Calculated properties

At the r²SCAN+rVV10 level, LiNaTe [P4/nmm, no. 129] shows a density of 3.55 g cm⁻³, a decomposition energy (negative if stable) of -20 meV/atom and a cohesive energy of the solid of 2.91 eV/atom. At the HSE06+D3 level, SbPoI [R3m] shows a magnetic moment per atom of 0.00 μB/atom. According to PBEsol, quasi-harmonic to first order, SrNdBi6 [Fm-3m] has a mean linear thermal expansivity at 300 K calculated with the PBEsol functional of 21.5 10⁻⁶/K and a mode-averaged Grüneisen parameter at 300 K calculated with the PBEsol functional of 2.54. According to full matrix elements in PBEsol, on HSE06's bands, PbI2 [P63/mmc, no. 194] (carriers: electrons) has a μ_e from full e–ph matrix elements of 14 cm² V⁻¹ s⁻¹. According to vdW-DF-cx, Pt3PdLi4H4 [P4mm, no. 99] has a magnetic moment per atom of 0.00 μB/atom. At the DFT-PBEsol level, CsCd2Sb2 [I4/mmm] shows a room-temperature resistivity of 60.6 μΩ-cm. At the PBEsol, from the optical spectrum level, Rh2KP2 [I4/mmm, no. 139] (wavelength: 633, thickness: 10) shows a ħω_p (Drude) of 3.50 eV. At the DFT-PBEsol level, SnCuLi [F-43m, no. 216] shows a density of 5.82 g cm⁻³ and a density of states at the Fermi level of 0.42 per eV per atom. According to r²SCAN, of the electrons alone, at long wavelengths, Y2BaSi3O10 [P21/m, no. 11] has an optical refractive index of 1.746 and a n_max − n_min of 0.027. At the DFT-HSE06 level, PaBa2TlO6 [C2/m, no. 12] shows a computed band-gap energy of 3.92 eV. According to r²SCAN, quasi-harmonic to first order, CaBe2Ge2-type Ni2PrAs2 has a r²SCAN orientation-averaged coefficient of linear thermal expansion at 300 K of 13.7 10⁻⁶/K, a linear thermal expansivity α averaged from 300 K to 1000 K using the r2SCAN meta-GGA of 14.2 10⁻⁶/K, a r2SCAN-calculated mean Grüneisen constant at 300 K of 2.15 and a r2SCAN thermal pressure coefficient at 300 K of 5.10 MPa/K. According to DFT-r2SCAN, PtMg2Te2I4 [P-3m1, no. 164] has a VB1–VB2 splitting at the VBM of 0.66 eV, a minimum interband spacing to the next-higher band over near-edge electron states of 0.38 eV, a closest approach in energy of the top valence band to the next lower band around the VBM of 0.27 eV and an avg. in-plane m_h* from r2SCAN of 0.77 mₑ.